DFT results

crystal; case; method; remark; result
pair of neutral Mn and Rh atoms in vacuum; most stable electronic state found, E = 0 for the dissociated atoms; scalar-relativistic PBE0; not checked against measurements; interaction potential at an internuclear distance of 2 Å -1.097 eV
pair of neutral Ag and La atoms in vacuum; most stable electronic state found, E = 0 for the dissociated atoms; scalar-relativistic r2SCAN; "not checked against measurements; r2SCAN's free La atom has a configuration that isn't the lowest in CCSD(T)"; "interaction potential at an internuclear distance of 1.1 Å 169.2 eV; interaction potential at an internuclear distance of 1.2 Å 106.9 eV; interaction potential at an internuclear distance of 1.3 Å 68.52 eV; interaction potential at an internuclear distance of 1.4 Å 44.30 eV; interaction potential at an internuclear distance of 1.5 Å 28.69 eV; interaction potential at an internuclear distance of 1.6 Å 18.48 eV"
pair of neutral Li and Pd atoms in vacuum; most stable electronic state found, E = 0 for the dissociated atoms; scalar-relativistic LDA; not checked against measurements; "interaction potential at an internuclear distance of 1.4 Å 1.606 eV; interaction potential at an internuclear distance of 1.5 Å 0.260 eV; interaction potential at an internuclear distance of 1.6 Å -0.637 eV; interaction potential at an internuclear distance of 1.8 Å -1.649 eV"
an isolated pair of neutral Cs and Tl atoms; lowest electronic state found, relative to the separate atoms; scalar-relativistic LDA; "not checked against measurements; lacks spin-orbit coupling, which matters here"; "interaction potential at an internuclear distance of 1.2 Å 159.9 eV; interaction potential at an internuclear distance of 1.3 Å 107.4 eV; interaction potential at an internuclear distance of 1.4 Å 73.34 eV; interaction potential at an internuclear distance of 1.5 Å 50.68 eV; interaction potential at an internuclear distance of 1.6 Å 35.32 eV; interaction potential at an internuclear distance of 1.8 Å 17.37 eV"
pair of neutral Cl and Pt atoms in vacuum; most stable electronic state found, E = 0 for the dissociated atoms; scalar-relativistic MP2; "not checked against measurements; lacks spin-orbit coupling, which matters here"; "interaction potential at an internuclear distance of 1 Å 132.2 eV; interaction potential at an internuclear distance of 1.1 Å 80.61 eV; interaction potential at an internuclear distance of 1.2 Å 49.03 eV; interaction potential at an internuclear distance of 1.3 Å 29.18 eV; interaction potential at an internuclear distance of 1.4 Å 16.51 eV; interaction potential at an internuclear distance of 1.5 Å 8.402 eV"
an isolated pair of neutral Ni and In atoms; lowest electronic state found, relative to the separate atoms; scalar-relativistic MP2; not checked against measurements; "interaction potential at an internuclear distance of 1.4 Å 22.10 eV; interaction potential at an internuclear distance of 2.2 Å -2.385 eV"
pair of neutral Mo and Os atoms in vacuum; most stable electronic state found, E = 0 for the dissociated atoms; scalar-relativistic MP2; "not checked against measurements; lacks spin-orbit coupling, which matters here; less sure, as one determinant describes the pair poorly; far from CCSD(T), as second order isn't enough"; "interaction potential at an internuclear distance of 1.6 Å 0.405 eV; interaction potential at an internuclear distance of 1.8 Å -5.477 eV"
pair of neutral Ga and Ru atoms in vacuum; most stable electronic state found, E = 0 for the dissociated atoms; scalar-relativistic Hartree-Fock; not checked against measurements; "interaction potential at an internuclear distance of 0.7 Å 614.3 eV; interaction potential at an internuclear distance of 0.8 Å 368.3 eV; interaction potential at an internuclear distance of 0.9 Å 231.0 eV; interaction potential at an internuclear distance of 1 Å 147.7 eV; interaction potential at an internuclear distance of 1.1 Å 95.39 eV; interaction potential at an internuclear distance of 1.2 Å 62.34 eV"
pair of neutral P and Ag atoms in vacuum; most stable electronic state found, E = 0 for the dissociated atoms; scalar-relativistic ωB97M-V; not checked against measurements; "interaction potential at an internuclear distance of 0.6 Å 747.3 eV; interaction potential at an internuclear distance of 0.7 Å 457.8 eV; interaction potential at an internuclear distance of 0.8 Å 283.8 eV; interaction potential at an internuclear distance of 0.9 Å 171.3 eV; interaction potential at an internuclear distance of 1 Å 104.6 eV; interaction potential at an internuclear distance of 1.1 Å 64.96 eV"
an isolated pair of neutral S and Re atoms; lowest electronic state found, relative to the separate atoms; scalar-relativistic MP2; "not checked against measurements; lacks spin-orbit coupling, which matters here"; "interaction potential at an internuclear distance of 1.6 Å 2.415 eV; interaction potential at an internuclear distance of 1.8 Å -2.234 eV; interaction potential at an internuclear distance of 2 Å -3.535 eV"
an isolated pair of neutral Se and Rb atoms; lowest electronic state found, relative to the separate atoms; scalar-relativistic Hartree-Fock; not checked against measurements; "interaction potential at an internuclear distance of 0.3 Å 8088.6 eV; interaction potential at an internuclear distance of 0.35 Å 5472.0 eV; interaction potential at an internuclear distance of 0.4 Å 3806.8 eV; interaction potential at an internuclear distance of 0.45 Å 2719.3 eV; interaction potential at an internuclear distance of 0.5 Å 2013.4 eV; interaction potential at an internuclear distance of 0.6 Å 1121.0 eV"
pair of neutral Ar and Os atoms in vacuum; most stable electronic state found, E = 0 for the dissociated atoms; scalar-relativistic MP2; "not checked against measurements; lacks spin-orbit coupling, which matters here"; "interaction potential at an internuclear distance of 1.6 Å 10.68 eV; interaction potential at an internuclear distance of 1.8 Å 4.876 eV; interaction potential at an internuclear distance of 2 Å 2.606 eV; interaction potential at an internuclear distance of 2.2 Å 1.337 eV; interaction potential at an internuclear distance of 2.4 Å 0.750 eV; interaction potential at an internuclear distance of 2.6 Å 0.443 eV"
pair of neutral P and Mn atoms in vacuum; most stable electronic state found, E = 0 for the dissociated atoms; scalar-relativistic CCSD(T); not checked against measurements; interaction potential at an internuclear distance of 2 Å -0.600 eV
pair of neutral F and Ba atoms in vacuum; most stable electronic state found, E = 0 for the dissociated atoms; scalar-relativistic Hartree-Fock; not checked against measurements; interaction potential at an internuclear distance of 1.8 Å -2.745 eV
pair of neutral Ca and Au atoms in vacuum; most stable electronic state found, E = 0 for the dissociated atoms; scalar-relativistic Hartree-Fock; not checked against measurements; "interaction potential at an internuclear distance of 0.7 Å 701.0 eV; interaction potential at an internuclear distance of 0.8 Å 415.0 eV; interaction potential at an internuclear distance of 0.9 Å 254.1 eV; interaction potential at an internuclear distance of 1 Å 160.9 eV; interaction potential at an internuclear distance of 1.1 Å 104.4 eV; interaction potential at an internuclear distance of 1.2 Å 68.79 eV"
pair of neutral K and Se atoms in vacuum; most stable electronic state found, E = 0 for the dissociated atoms; scalar-relativistic r2SCAN; not checked against measurements; "interaction potential at an internuclear distance of 1.1 Å 78.70 eV; interaction potential at an internuclear distance of 1.2 Å 51.81 eV; interaction potential at an internuclear distance of 1.3 Å 34.46 eV; interaction potential at an internuclear distance of 1.4 Å 23.32 eV; interaction potential at an internuclear distance of 1.5 Å 16.01 eV; interaction potential at an internuclear distance of 1.6 Å 10.83 eV"